Simulation summary

Within spin-polarized r2SCAN+rVV10 on geometries relaxed without spin, a polar Pca2_1 Hf0.5Zr0.5O2(001) slab between the (110) faces of two molybdenum electrodes shorted together (8 cation planes thick, ordered alloy, bcc Mo strained to fit the film, abrupt single-domain model, polarization counted from cubic fluorite, with V in place of all the outermost cations and 1/2 O added for each outermost cation at its top interface) (remark: not checked against measurements) is found to have an up-polarity energy with respect to down polarity of -0.86 J m⁻².